Computed values

Q: What does WC give for LiZnAsO4 in I-4, No. 82?
A: The calculated minimum direct energy gap is 3.555 eV.

Q: What does DFT-HSE06 give for CdIn2SnO6 in R-3, No. 148?
A: The calculated minimum direct energy gap is 2.491 eV.

Q: What does DD-r2SCANH give for Cs2SnClBr5 in I4mm, No. 107?
A: The calculated minimum direct energy gap is 4.364 eV.

Task: estimate the GW (G₀W₀@r2SCAN) result for Ca2Ga4SO7 in R3m, No. 160.
Answer: calculated minimum direct energy gap 3.939 eV

Task: estimate the DFT-r2SCAN result for La3Tl3S3TeSe2 in Cm, No. 8.
Answer: calculated minimum direct energy gap 2.123 eV

Task: estimate the DFT (LDA) result for matlockite-type SrFBr in P4/nmm, No. 129.
Answer: calculated minimum direct energy gap 4.767 eV

Q: What does HSE06+D3 give for PtN2O2 in R-3m, No. 166 (pressurized to 2 GPa)?
A: The calculated minimum direct energy gap is 4.093 eV.

Task: estimate the PBE0 result for Pb2Zn3S2Se3 in R3m, No. 160.
Answer: calculated minimum direct energy gap 2.123 eV

Q: What does HISS give for MgAu2SnTe4 in I-4, No. 82 (at the lattice parameters of MgAg2SnTe4)?
A: The calculated minimum direct energy gap is 0.406 eV.

Q: What does r2SCAN+SOC give for K2CdGeCl6 in R3, No. 146?
A: The calculated minimum direct energy gap is 3.184 eV.

Q: What does HSE12s give for PbGeSi6 in Amm2, No. 38 (remark: doubtful: the gap is so narrow that the bands may be crossed or inverted)?
A: The calculated minimum direct energy gap is 0.469 eV.

Q: What does PBEsol+SOC give for MgAl2Se4 in I-4, No. 82?
A: The calculated minimum direct energy gap is 2.500 eV.

Task: estimate the GW (G₀W₀@HSE06) result for RbGaAsH in P3m1, No. 156.
Answer: calculated minimum direct energy gap 2.246 eV

Task: estimate the DFT-HSE06 result for MgWS4 in P2/c, No. 13 (biaxially strained by -4.5% in the (100) plane).
Answer: calculated minimum direct energy gap 0.629 eV, ΔE vs. the undeformed cell 31.17 meV per atom and half-trace of the in-plane stress tensor (compression negative) -5.522 GPa

Q: What does CAM-B3LYP give for ordered MgS0.5Te0.5 in P3m1, No. 156 (biaxially strained by +1.5% in the (0001) plane)?
A: The calculated minimum direct energy gap is 5.115 eV, the ΔE vs. the undeformed cell is 3.283 meV per atom and the half-trace of the in-plane stress tensor (compression negative) is 1.248 GPa.

Q: What does DD-RSH-CAM give for CaMgAsI in R-3m?
A: The calculated minimum direct energy gap is 4.004 eV.

Q: What does DFT (LDA) give for InClBr2 in P1, No. 1?
A: The calculated minimum direct energy gap is 2.559 eV.

Q: What does DFT-HSE06 give for Mg2HgZnTe4 in Pmm2, No. 25?
A: The calculated minimum direct energy gap is 1.797 eV.

Q: What does MVS give for In2Al2PSb3 in R3m, No. 160 (ε_biax = -3% in the (0001) plane, all other strains zero)?
A: The calculated minimum direct energy gap is 0.415 eV.

Q: What does DFT-HSE06 give for Ga3Al2P2Sb3 in R3m, No. 160 (ε_biax = +1% in the (0001) plane, all other strains zero)?
A: The calculated minimum direct energy gap is 0.811 eV, the ΔE vs. the undeformed cell is 2.534 meV per atom and the half-trace of the in-plane stress tensor (compression negative) is 1.566 GPa.

Task: estimate the DFT-HSE06 result for Sr4B2O6BrCl in P3m1, No. 156 (at the lattice parameters of Ba4B2O6BrCl).
Answer: calculated minimum direct energy gap 4.523 eV

Q: What does EV93 give for BaSrAuP in F-43m, No. 216?
A: The calculated minimum direct energy gap is 1.127 eV.

Task: estimate the DFT-HSE06 result for Na2BeGeSe3S in P1, No. 1 (biaxially strained by -1.5% in the (001) plane).
Answer: calculated minimum direct energy gap 3.288 eV

Task: estimate the DD-r2SCANH result for RaBaSe2 in R-3m, No. 166 (at the lattice parameters of RaSrSe2).
Answer: calculated minimum direct energy gap 3.574 eV